* chalcopyrite CuInSe2 (space group I-42d), Fe substituting for Cu, 12.5% Fe: PBEsol total spin magnetic moment of the cell 3.074 Bohr magnetons, largest atomic spin magnetic moment 2.670 Bohr magnetons
* tetragonal Al5Ag (space group P4/mmm): PBEsol DOS within ~0.4 eV of EF 0.370 states/eV per atom
* cubic OsAcRb2O6(110) surface (space group Fm-3m), film 9.2 angstroms in thickness: r2SCAN workfunction 3.5 eV
* orthorhombic CsHO(010) surface (space group Pnma), film 8.6 angstroms in thickness: HISS ionization potential (IP) 4.9 eV
* trigonal SnPbMgS3(11-20) surface (space group P3m1), film 5.9 angstroms in thickness: HISS ionization potential (IP) 4.7 eV
* monoclinic Cd2Ca4AsPSb2 (space group Cm): SCAN+rVV10 ΔEf -1.0 eV/atom
* monoclinic MgCa5Te5S (space group Cm): r2SCAN ρ 4.113 g/cm3, ⟨dNN⟩ 2.951 angstrom, cell length a 7.662 angstrom, cell length b 13.15 angstrom, c 7.646 angstrom, β (conventional cell) 110.3 deg
* rhombohedral Ga2Zn2Ca2Sr (space group R-3m), neutral Zn-on-Ga antisite (Zn_Ga), 28-atom host supercell, chemical potentials taken from the elemental phases: HSE06 (remark: doubtful: it includes the strain energy of another functional's geometry) defect formation enthalpy ΔHf 0.7 eV
* tetragonal InPt3Sr2Ge4 (space group P-4m2), neutral Pt-on-Ge antisite (Pt_Ge) (site 2 of 3), calculated in a cell of 30 atoms: PBEsol DOS within ~0.4 eV of EF 0.424 states/eV per atom
* MgZnO2 (space group P-421m), neutral Zn-on-Mg antisite (site 2 of 2), 32-atom cell: HSE06 calculated largest spacing between adjacent energy levels near the Fermi level 3.465 eV, calculated energy of the lowest unoccupied state relative to the highest occupied state 3.465 eV; vs measured: Mg0.5Zn0.5O (alloy): band gap = 4.5 eV (film, metastable solid solution)
* monoclinic Al2SSe2 (space group Cm): PET-MAD-S 1.6 (machine-learned potential) G_Hill 22.15 GPa, E_Hill 54.32 GPa, Voigt-Reuss-Hill Poisson ratio ν_VRH 0.226, polycrystalline longitudinal sound velocity 4.334 km s⁻¹, polycrystalline transverse sound velocity 2.579 km s⁻¹, θD from elastic constants 293.4 K
* hexagonal GaRu6Ge (space group P-6m2): HISS calculated energy band gap 0.0 eV